Calculated properties

Q: What does ωB97M-V/SMD//B3LYP-D4 with no outer waters give for the aqueous equilibrium [Cu(H2O)4]⁺ + C2H3N3 ⇌ [Cu(C2H3N3)(H2O)2]⁺ + 2 H2O (ligand, in any protonation state: 1,2,4-triazole) (remark: this method missed its lab check; the method's mean absolute error on like measurements is 8.1 log units)?
A: The log₁₀ K_bind (25 °C) is 5.1 and the standard Gibbs free energy of reaction at 25 °C is -28.9 kJ mol⁻¹.

Q: What does PBE0-D3(BJ)/SMD//B3LYP-D4 with no outer waters give for the ligand exchange reaction [Fe(H₂O)₆]³⁺ + C₂H₂N₃⁻ → [Fe(C₂H₃N₃)(OH)(H₂O)₄]²⁺ + H₂O in water (ligand, in any protonation state: 1,2,4-triazole) (remark: the same calculation in ωB97M-V/SMD missed its lab check; the method's mean absolute error on like measurements is 8.8 log units)?
A: The log₁₀ K_bind (25 °C) is 24.4.

Q: What does PBE0-D3(BJ)/SMD//B3LYP-D4 with no outer waters give for the reaction of aqueous [Ba(H₂O)₉]2+ with Cl- to form [BaCl(H₂O)₇]+ and 2 H₂O (remark: the same calculation in ωB97M-V/SMD missed its lab check; the method's mean absolute error on like measurements is 8.8 log units)?
A: The log₁₀ K_bind (25 °C) is 5.4.

Q: What does r2SCAN-D4/SMD//B3LYP-D4 with no outer waters give for the aqueous equilibrium [Sn(H2O)5]²⁺ + C6H4O2²⁻ ⇌ [Sn(C6H4O2)(H2O)2] + 3 H2O (ligand, in any protonation state: catecholate) (remark: the same calculation in ωB97M-V/SMD missed its lab check; the method's mean absolute error on like measurements is 8.8 log units)?
A: The log₁₀ K_bind (25 °C) is 38.5.

Task: estimate the r2SCAN-D4/SMD//B3LYP-D4 with 12 explicit outer waters result for the displacement of 2 H₂O from aqueous [Al(H₂O)₆]³⁺ by one C₄H₂O₄²⁻ ion to form [Al(C₄H₂O₄)(H₂O)₄]⁺ (ligand, in any protonation state: maleate) (remark: the same calculation in ωB97M-V/SMD missed its lab check; the method's mean absolute error on like measurements is 1.9 log units).
Answer: log₁₀ K_bind (25 °C) 6.6

Q: What does DLPNO-CCSD(T)/CBS//B3LYP-D4 plus ωB97M-V/SMD solvation with no outer waters give for the reaction [Ga(H₂O)₆]³⁺ + C₅H₇O₂⁻ ⇌ [Ga(C₅H₇O₂)(H₂O)₄]²⁺ + 2 H₂O in aqueous solution (ligand, in any protonation state: acetylacetonate) (remark: the same calculation in ωB97M-V/SMD missed its lab check; the method's mean absolute error on like measurements is 9.5 log units)?
A: The log₁₀ K_bind (25 °C) is 25.4.

Q: What does LC-ωPBE-D3(BJ)/SMD//B3LYP-D4 with no outer waters give for the aqueous equilibrium [Sc(H2O)7]³⁺ + C3H2O4²⁻ ⇌ [Sc(C3H2O4)(H2O)4]⁺ + 3 H2O (ligand, in any protonation state: malonate) (remark: the same calculation in ωB97M-V/SMD missed its lab check; the method's mean absolute error on like measurements is 8.8 log units)?
A: The log₁₀ K_bind (25 °C) is 24.0.

Task: estimate the ωB97M-V/SMD//B3LYP-D4 with 12 explicit outer waters result for the conversion of aqueous [Sn(H₂O)₅]²⁺ to [Sn(H₂PO₄)(H₂O)₄]⁺ by uptake of H₂PO₄⁻ and loss of H₂O (ligand, in any protonation state: phosphate) (remark: this method missed its lab check; the method's mean absolute error on like measurements is 1.8 log units).
Answer: log₁₀ K_bind (25 °C) -0.4 and standard Gibbs free energy of reaction at 25 °C 2.5 kJ mol⁻¹

Task: estimate the LC-ωPBE-D3(BJ)/SMD//B3LYP-D4 with no outer waters result for [Ga(H₂O)₆]³⁺ + C₃H₄N₂ ⇌ [Ga(C₃H₄N₂)(H₂O)₅]³⁺ + H₂O in water (ligand, in any protonation state: imidazole) (remark: the same calculation in ωB97M-V/SMD missed its lab check; the method's mean absolute error on like measurements is 8.8 log units).
Answer: log₁₀ K_bind (25 °C) 7.5

Task: estimate the DLPNO-CCSD(T)/CBS//B3LYP-D4 plus ωB97M-V/SMD solvation with no outer waters result for the displacement of 5 H₂O from aqueous [Bi(H₂O)₈]³⁺ by one C₆H₄O₂²⁻ ion to form [Bi(C₆H₄O₂)(H₂O)₃]⁺ (ligand, in any protonation state: catecholate) (remark: the same calculation in ωB97M-V/SMD missed its lab check; the method's mean absolute error on like measurements is 9.5 log units).
Answer: log₁₀ K_bind (25 °C) 48.2

Task: estimate the ωB97M-V/SMD//B3LYP-D4 with no outer waters result for ligand substitution in water ([Ag(H₂O)₅]⁺ + C₃H₂O₄²⁻ ⇄ [Ag(C₃H₂O₄)(H₂O)₂]⁻ + 3 H₂O) (ligand, in any protonation state: malonate) (remark: this method missed its lab check; the method's mean absolute error on like measurements is 8.1 log units; a structure keeps a stray imaginary mode).
Answer: log₁₀ K_bind (25 °C) 6.8 and standard Gibbs free energy of reaction at 25 °C -39.1 kJ mol⁻¹

Q: What does r2SCAN-D4/SMD//B3LYP-D4 with no outer waters give for the reaction of aqueous [Ca(H₂O)₉]2+ with F- to form [CaF(H₂O)₇]+ and 2 H₂O (remark: the same calculation in ωB97M-V/SMD missed its lab check; the method's mean absolute error on like measurements is 8.8 log units)?
A: The log₁₀ K_bind (25 °C) is 16.5.

Task: estimate the ωB97M-V/SMD//B3LYP-D4 with no outer waters result for the complexation equilibrium [NiF₃(H₂O)₃]⁻(aq) + F⁻(aq) ⇌ [NiF₄(H₂O)₂]²⁻(aq) + H₂O (remark: this method missed its lab check; the method's mean absolute error on like measurements is 8.1 log units; a species may have a lower form).
Answer: log₁₀ K_bind (25 °C) 6.0 and standard Gibbs free energy of reaction at 25 °C -34.5 kJ mol⁻¹

Task: estimate the PBE0-D3(BJ)/SMD//B3LYP-D4 with no outer waters result for the displacement of 2 H₂O from [Zn(H₂O)₆]²⁺(aq) by C₃H₁₀N₂(aq) to form [Zn(C₃H₁₀N₂)(H₂O)₄]²⁺(aq) (ligand, in any protonation state: 1,3-diaminopropane) (remark: the same calculation in ωB97M-V/SMD missed its lab check; the method's mean absolute error on like measurements is 8.8 log units).
Answer: log₁₀ K_bind (25 °C) 12.1

Q: What does r2SCAN-D4/SMD//B3LYP-D4 with 12 explicit outer waters give for the complexation equilibrium [Cu(H₂O)₄]⁺ + C₄H₄NO₂⁻ ⇄ [Cu(C₄H₄NO₂)(H₂O)] + 3 H₂O in water (ligand, in any protonation state: succinimidate) (remark: the same calculation in ωB97M-V/SMD missed its lab check; the method's mean absolute error on like measurements is 1.9 log units; a structure keeps a stray imaginary mode)?
A: The log₁₀ K_bind (25 °C) is 11.1.

Q: What does ωB97M-V/SMD//B3LYP-D4 with 12 explicit outer waters give for the reaction [Bi(H₂O)₈]³⁺ + C₂H₃O₂⁻ ⇌ [Bi(C₂H₃O₂)(H₂O)₆]²⁺ + 2 H₂O in aqueous solution (ligand, in any protonation state: acetate) (remark: this method missed its lab check; the method's mean absolute error on like measurements is 1.8 log units; a structure keeps a stray imaginary mode)?
A: The log₁₀ K_bind (25 °C) is 4.3 and the standard Gibbs free energy of reaction at 25 °C is -24.4 kJ mol⁻¹.

Task: estimate the PBE0-D3(BJ)/SMD//B3LYP-D4 with 12 explicit outer waters result for the aqueous equilibrium [Ru(SO4)(H2O)5]⁺ + SO4²⁻ ⇌ [Ru(SO4)2(H2O)4]⁻ + H2O (ligand, in any protonation state: sulfate) (remark: the same calculation in ωB97M-V/SMD missed its lab check; the method's mean absolute error on like measurements is 2.2 log units; a structure keeps a stray imaginary mode).
Answer: log₁₀ K_bind (25 °C) 4.4

Task: estimate the PBE0-D3(BJ)/SMD//B3LYP-D4 with 12 explicit outer waters result for the aqueous equilibrium [Ni(H2O)6]²⁺ + C7H3NO4²⁻ ⇌ [Ni(C7H3NO4)(H2O)3] + 3 H2O (ligand, in any protonation state: dipicolinate) (remark: the same calculation in ωB97M-V/SMD missed its lab check; the method's mean absolute error on like measurements is 2.2 log units; a structure keeps a stray imaginary mode).
Answer: log₁₀ K_bind (25 °C) 14.7

Task: estimate the PBE0-D3(BJ)/SMD//B3LYP-D4 with no outer waters result for the displacement of 2 H₂O from [Ni(C₂H₇NO)(H₂O)₄]²⁺(aq) by C₂H₇NO(aq) to form [Ni(C₂H₇NO)₂(H₂O)₂]²⁺(aq) (ligand, in any protonation state: ethanolamine) (remark: the same calculation in ωB97M-V/SMD missed its lab check; the method's mean absolute error on like measurements is 8.8 log units).
Answer: log₁₀ K_bind (25 °C) 6.7

Task: estimate the ωB97M-V/SMD//B3LYP-D4 with no outer waters result for ligand substitution in water ([Fe(C₆H₄O₂)(H₂O)₄]⁺ + C₆H₄O₂²⁻ ⇄ [Fe(C₆H₄O₂)₂(H₂O)₂]⁻ + 2 H₂O) (ligand, in any protonation state: catecholate) (remark: this method missed its lab check; the method's mean absolute error on like measurements is 8.1 log units; a ligand is largely a radical, so the oxidation state is only formal).
Answer: log₁₀ K_bind (25 °C) 27.6 and standard Gibbs free energy of reaction at 25 °C -157.3 kJ mol⁻¹

Task: estimate the r2SCAN-D4/SMD//B3LYP-D4 with 12 explicit outer waters result for the aqueous equilibrium [Sn(H2O)5]²⁺ + C3H3N2⁻ ⇌ [Sn(C3H4N2)(OH)(H2O)]⁺ + 3 H2O (ligand, in any protonation state: imidazole) (remark: the same calculation in ωB97M-V/SMD missed its lab check; the method's mean absolute error on like measurements is 1.9 log units).
Answer: log₁₀ K_bind (25 °C) 15.7

Task: estimate the DLPNO-CCSD(T)/CBS//B3LYP-D4 plus ωB97M-V/SMD solvation with no outer waters result for the ligand exchange reaction [Ga(H₂O)₆]³⁺ + CHN₄⁻ → [Ga(CHN₄)(H₂O)₅]²⁺ + H₂O in water (ligand, in any protonation state: tetrazolate) (remark: the same calculation in ωB97M-V/SMD missed its lab check; the method's mean absolute error on like measurements is 9.5 log units).
Answer: log₁₀ K_bind (25 °C) 9.9

Task: estimate the ωB97M-V/SMD//B3LYP-D4 with no outer waters result for the ligand-exchange equilibrium [La(H₂O)₉]³⁺ + C₃H₂O₄²⁻ ⇄ [La(C₃H₂O₄)(H₂O)₈]⁺ + H₂O in aqueous medium (ligand, in any protonation state: malonate) (remark: this method missed its lab check; the method's mean absolute error on like measurements is 8.1 log units).
Answer: log₁₀ K_bind (25 °C) 8.7 and standard Gibbs free energy of reaction at 25 °C -49.5 kJ mol⁻¹

Q: What does r2SCAN-D4/SMD//B3LYP-D4 with 12 explicit outer waters give for [Ir(NH₃)₄(H₂O)₂]³⁺ + NH₃ ⇌ [Ir(NH₃)₅(H₂O)]³⁺ + H₂O in water (remark: the same calculation in ωB97M-V/SMD missed its lab check; the method's mean absolute error on like measurements is 1.9 log units)?
A: The log₁₀ K_bind (25 °C) is 9.7.